SnZrHf2N (space group Cmcm), (010)-oriented surface by r²SCAN => surface energy 1.72 J/m2
Sn2MgSb2 (space group Cmc21), (010)-oriented surface by r2SCAN+rVV10 => surface energy 0.35 J/m2
KBaBP2O8 (space group Cc), (100) surface by r²SCAN => surface energy 0.61 J/m2
ZnCu2SiTe2Se2 (space group C2), (100)-oriented surface by r²SCAN (remark: may be polar) => surface energy 0.70 J/m2
TlTi3N (space group Cmcm), (010)-oriented surface by r²SCAN => surface energy 1.67 J/m2
hexagonal Mn3Sn (space group P63/mmc), (21-30) surface by r²SCAN => surface energy 1.21 J/m2
cinnabar-type HgSe, (10-12)-oriented surface by r2SCAN+rVV10 => surface energy 0.36 J/m2
Zr2Si (space group I4/mcm), (110) surface by r²SCAN => surface energy 2.32 J/m2
Hg4SeS3 (space group Pmn21), (100)-oriented surface by r2SCAN+rVV10 => surface energy 0.28 J/m2
Ti2Ge3 (space group Cmce), (111) surface by r²SCAN => surface energy 1.30 J/m2
MoSmO4Cl (space group C2/m), (010)-oriented surface by r²SCAN => surface energy 0.41 J/m2
HgTm2 (space group Pnma), (010)-oriented surface by r2SCAN+rVV10 => surface energy 1.49 J/m2
O1-TiLiS2, (10-11)-oriented surface by r2SCAN+rVV10 => surface energy 0.76 J/m2
Sc2InSn3 (space group I41/amd), (001) surface by r²SCAN => surface energy 0.74 J/m2
Al10Ru2Th (space group Cmcm), (100)-oriented surface by r²SCAN => surface energy 1.41 J/m2
AlY3S6 (space group Cmc21), (021)-oriented surface by r2SCAN+rVV10 => surface energy 0.80 J/m2
GaCdAgTe3 (space group C2221), (011)-oriented surface by r2SCAN+rVV10 => surface energy 0.39 J/m2
ZnCdS2 (space group P-4m2), (100)-oriented surface by r²SCAN => surface energy 0.49 J/m2
Sc6N5 (space group C2/m), (131) surface by r²SCAN => surface energy 1.37 J/m2
Ga2SrSb2O7 (space group R32), (01-12)-oriented surface by r²SCAN (remark: perhaps lowered by a distortion) => surface energy 0.75 J/m2
Tb14Pb3Se24 (space group C2), (001)-oriented surface by r2SCAN+rVV10 => surface energy 0.62 J/m2
W3Ta (space group Immm), (114)-oriented surface by r2SCAN+rVV10 => surface energy 4.07 J/m2
InVNbC (space group P63mc), (10-11)-oriented surface by r²SCAN => surface energy 1.91 J/m2
OsSbTe (space group P21/c), (11-1)-oriented surface by r2SCAN+rVV10 => surface energy 1.45 J/m2
AuPd5 (space group Cmmm), (151)-oriented surface by r2SCAN+rVV10 => surface energy 1.96 J/m2
brownmillerite GaMnSr2O5, (211)-oriented surface by r²SCAN (remark: may be polar) => surface energy 1.27 J/m2
ZnMgO2 (space group Pna21), (010)-oriented surface by r²SCAN => surface energy 1.35 J/m2
CdMgGe2P4 (space group I-4), (110)-oriented surface by r2SCAN+rVV10 => surface energy 0.90 J/m2
PrAuTe2 (space group Pbcm), (110) surface by r2SCAN+rVV10 => surface energy 0.59 J/m2
Al6PtCa (space group P4/mmm), (001)-oriented surface by r²SCAN => surface energy 1.14 J/m2
Al2Zn10Ca (space group Fmmm), (110)-oriented surface by r²SCAN => surface energy 0.92 J/m2
Cd2Cs2S3 (space group C2/m), (001)-oriented surface by r2SCAN+rVV10 => surface energy 0.24 J/m2